Calculated properties

formula  symmetry  system  method  remark  result
ionization equilibrium [Al(C$_4$H$_4$O$_6$)(H$_2$O)$_4$]⁺ ⇌ H⁺ + [Al(C$_4$H$_3$O$_6$)(H$_2$O)$_3$] + H$_2$O in aqueous media  -  ligand, in any protonation state: L-tartrate  r2SCAN-D4/SMD//B3LYP-D4 with 12 explicit outer waters  the same calculation in ωB97M-V/SMD missed its lab check; the method's mean absolute error on like measurements is 2.6 log units  pKa at 25 °C 1.0
monoclinic HfO2  P21/c  F on O's site next to a vacancy of O, in its lowest form at each charge  DFT (r2SCAN)  not checked against measurements  lowest principal value of the elastic dipole (positive if it expands the crystal) (charge +1, Fermi level at the valence band top) -4.9 eV; middle principal value of the elastic dipole (positive if it expands the crystal) (charge +1, Fermi level at the valence band top) -0.7 eV; highest principal value of the elastic dipole (positive if it expands the crystal) (charge +1, Fermi level at the valence band top) 1.6 eV
a-In–Ga–Zn–O with cation ratio In:Ga:Zn = 1:1:4  -  O atom (bonded to 2 In and 2 Zn; 3.37 Å from the defect) at an O vacancy (charge 0; the missing O was bonded to 1 In and 3 Zn; nearest metals Zn at 1.5 Å, Zn at 1.7 Å, In at 1.9 Å, Zn at 2.5 Å and Zn at 3.6 Å)  DFT (r2SCAN)  not checked against measurements; a learned potential made the glass; with the core hole its sign may differ  initial-state O 1s binding-energy shift (relative to its element's mean in the defect-free film) 0.22 eV; initial-state O 1s binding-energy shift (relative to the same atom without the defect) -0.03 eV
elementary step CH$_4$* → CH$_3$* + H* on CH-covered Rh(111) with 4.0 preadsorbed CH per nm²  -  1.01 nm² cell  harmonic transition-state theory on optB88-vdW//rev-vdW-DF2  the same calculation in rev-vdW-DF2 missed its lab check on clean surfaces' barriers  log10 of the forward rate constant in s⁻¹ (200 °C) 4.4; log10 of the forward rate constant in s⁻¹ (300 °C) 5.5; log10 of the forward rate constant in s⁻¹ (400 °C) 6.2; log10 of the backward rate constant in s⁻¹ (300 °C, per site at unit coverages) 8.4; log10 of the reaction probability per collision from the gas (300 °C, if the layer doesn't block it) -5.2
reaction cyclo[CCHCHCHCH]* → cyclo[CCHCCHCH]* + H* on N-terminated ε-TaN(10-11)  -  -  optB88-vdW//rev-vdW-DF2  the same calculation in rev-vdW-DF2 missed its lab check  activation barrier from the adsorbed reactant 1.80 eV
am-Al$_2$O$_3$ with a surface F concentration of 7.2 at./nm²  -  O atom (bonded to H and C, and to Al of the surface) of intact adsorbed MeOH, coverage 0.90 per nm²  PBEsol ΔSCF on r2SCAN+rVV10 geometries  its lab check passed, but had no case like this; one small patch, and a learned potential made the glass; the surface is metastable, as it has a lower form  core-level O 1s binding energy (from the vacuum level of the adsorbate-free surface, calibrated to one measured line) 541.42 eV; core-level O 1s binding-energy shift (relative to the substrate's own line) 3.68 eV
a free-standing (010) film of 6 cation layers cut from polar orthorhombic (Pca21) Hf0.5Zr0.5O2  -  polar axis c, Hf and Zr in alternate planes, with 2 HF taken up on each face per 27 Å² cell  HSE06 on r2SCAN+rVV10 geometries  not checked against measurements; sensitive to the arrangement of H; the k-mesh can miss a band edge  electron affinity (from the bulk band edge, mean of both faces) 3.07 eV
vapor-phase conversion of HfCl$_4$ and SiH$_2$Cl$_2$ into HfHCl$_3$ and SiHCl$_3$ by exchange of ligands  -  -  CCSD(T)//ωB97X-D3(BJ)  not checked against measurements; a lower saddle may exist; its basis overbinds saddles with such heavy atoms, so the barrier is probably too low  transition-state enthalpy at 298 K (relative to the separated reactants, singlet path, step 2 of 2) 111.9 kJ/mol
adsorbate-free AlN(10-10)  -  etch step *AlBr + HBr(g) → *AlBr-Br + H (on 1 N) (HBr splitting its H-Br bond; once the site has reacted with 1 HBr), 0.93 nm² cell  HSE06-D3(BJ)//r2SCAN+rVV10  not checked against measurements; a barrierless path may exist; the product isn't quite the equation's  reverse barrier (from an intermediate) 2.58 eV
the reaction Al(CH3)2* + RuF5* → Al(CH3)2F* + RuF4* on Ru(0001)  -  -  r2SCAN+rVV10//rev-vdW-DF2  the same calculation in rev-vdW-DF2 missed its lab check; only an estimate, as no saddle converged; a reactant or product has no intact minimum; the top lies below the separated reactants or products  activation barrier from the separately adsorbed reactants -0.26 eV
bond scission of adsorbed SiHN(CH$_3$)$_2$ that gives N(CH$_3$)$_2$* and SiH* on the Si-terminated (110) surface of Mo$_3$Si  -  -  harmonic transition-state theory on r2SCAN+rVV10//rev-vdW-DF2  the same calculation in rev-vdW-DF2 missed its lab check on barriers  log10 of the forward rate constant in s⁻¹ (200 °C) 9.1; log10 of the forward rate constant in s⁻¹ (300 °C) 10.0; log10 of the forward rate constant in s⁻¹ (400 °C) 10.6; log10 of the backward rate constant in s⁻¹ (300 °C, per site at unit coverages) 10.5
β-Si$_3$N$_4$(0001) surface terminated with 6.0 OH nm⁻² and 6.0 NH nm⁻²  -  reaction Ru(tmm)(CO)3 → Ru(tmm)(CO)2* + CO (Ru(tmm)(CO)3 = tricarbonyl(trimethylenemethane)ruthenium) at a full inhibitor layer of (dimethylamino)trimethylsilane (bound by SiMe3(NMe2) + H* → SiC3H9* + C2H7N; 2.0 per nm²), 1.50 nm² cell  ωB97M-V//r2SCAN+rVV10  not checked against measurements; a higher saddle may lie on the way; an unconfirmed saddle; the slab has a lower form  transition-state energy (relative to the separated reactants) 2.11 eV; activation barrier (from the adsorbed state) 2.59 eV; shift of the transition-state energy by the inhibitor (inhibited less uninhibited surface, each at its best site) 1.07 eV
the reactant complex of the gas-phase oxidative addition Ru(CO)4 + H2O → RuH(OH)(CO)4  -  singlet  ωB97M-V//ωB97X-D3(BJ)  not checked against measurements  enthalpy at 298 K relative to the separated reactants -28.7 kJ/mol
orthorhombic NbSn$_2$  Fddd, #70  r2SCAN structure, axes a < b < c  r2SCAN+SOC  -  ballistic conductance per area (across the (001) plane) 0.291 ×10¹⁵ S/m²; ballistic conductance per area (across the (100) plane) 0.331 ×10¹⁵ S/m²; ballistic conductance per area (across the (010) plane) 0.386 ×10¹⁵ S/m²; ballistic conductance per area (across the (110) plane) 0.355 ×10¹⁵ S/m²; ballistic conductance per area (across the (101) plane) 0.328 ×10¹⁵ S/m²; ballistic conductance per area (across the (011) plane) 0.380 ×10¹⁵ S/m²
gaseous HfCp2(OH)2  -  name: bis(cyclopentadienyl)dihydroxohafnium  B2GP-PLYP-D3(BJ)//ωB97X-D3(BJ)  not checked against measurements; more diffuse functions might bind the anion more; the ion is at best metastable  adiabatic electron affinity -0.51 eV; anion vertical detachment energy 0.17 eV
surface decomposition of CH$_3$N* to CH$_2$N* + H* on the Si termination of NiSi$_2$(111)  -  -  RPBE//rev-vdW-DF2  not checked against measurements  reaction energy (each species adsorbed separately) -0.20 eV
clean Al(111) surface  -  O atom (in Cl2MoO2; bonded to Mo, and to 3 Al of the surface; one of 2 alike) of reacted MoO2Cl2 (split into ClMo (on Al), 2 × O (on Al) and Cl (on Al)), coverage 0.91 per nm²  r2SCAN ΔSCF on r2SCAN+rVV10 geometries  its lab check passed, but had no case like this; other products may be lower  core-level O 1s binding energy (from the Fermi level, calibrated to one measured line) 531.18 eV
ZrO$_2$ in the tetragonal P42/nmc structure with La replacing 12.5% of the cations, charge-balanced by vacancies on 3.12% of the O sites  -  stress-free, one quasi-random Zr28La4O62 cell  DFT (LDA)  not checked against measurements  mean optical permittivity 5.46
amorphous InGaZnO4 (cooled at 3 K/ps)  -  O atom (bonded to 1 In and 2 Ga; 2.60 Å from the defect) at interstitial H (charge -1; as a hydroxyl; nearest metals Ga at 2.4 Å, In at 2.6 Å, Ga at 2.7 Å, Ga at 2.9 Å and Zn at 3.1 Å)  DFT (r2SCAN)  such values missed their lab check; a learned potential made the glass; metals trap two of the electrons, and in HSE06 such forms are almost never as stable as charge +1  quadrupole coupling C_Q of ¹⁷O 4.34 MHz; field-gradient asymmetry η 0.70
4H-SiC  -  Te at the C position (Te$_\text{C}$), 4H polytype, quasi-cubic (k) C site, charge +2, no free-carrier scattering, 1e20 defects/cm³, averaged over directions  PBEsol (partly with r2SCAN force constants) + T-matrix and Boltzmann transport  the same calculation in r2SCAN missed its lab check on dopants that give free carriers; the defect's scattering is probably a little low; from a small supercell, whose images affect the defect strongly  lattice thermal conductivity at 300 K (free paths limited by boundaries to 20 nm) 23.2 W/(m K); lattice thermal conductivity at 300 K (free paths limited by boundaries to 100 nm) 46.6 W/(m K); lattice thermal conductivity at 300 K (free paths limited by boundaries to 1000 nm) 72.5 W/(m K)
gas-phase reaction TiCl3(OMe) → TiHCl3 + HCHO  -  -  ωB97M(2)//PBE0-D3(BJ)  not checked against measurements; the saddle lies below the separated products  activation enthalpy at 298 K (one step) 266.7 kJ/mol
clean Ir(111) surface  -  surface Ir atom (bonded to 9 Ir, and to Zr of the adsorbate; level with the adsorbate-free surface's top heavy atom; one of 2 alike) beside intact adsorbed Zr(NMe2)4, coverage 0.98 per nm²  r2SCAN ΔSCF on r2SCAN+rVV10 geometries  its lab check passed, but had no case like this  core-level Ir 4f7/2 binding energy (from the Fermi level, calibrated to one measured line) 60.26 eV; core-level Ir 4f7/2 binding-energy shift (relative to the substrate's own line) -0.55 eV; initial-state part of the Ir 4f7/2 shift (relative to the substrate's own line) -0.63 eV; final-state (screening) part of the Ir 4f7/2 shift (relative to the substrate's own line) 0.08 eV
F-atom loss on electron ionization of gaseous CH$_3$F (products: CH$_3$⁺ + F + 2 e⁻)  -  -  ωB97M-V//ωB97X-D3(BJ)  -  thermochemical threshold energy at 0 K 14.46 eV
reaction of Si$_2$H$_6$* with F* to form SiH$_3$SiH$_2$* and HF* on Si-terminated C49-TiSi$_2$(021) (cell with a < c < b)  -  -  rev-vdW-DF2  not checked against measurements  reaction energy (each species adsorbed separately) 0.28 eV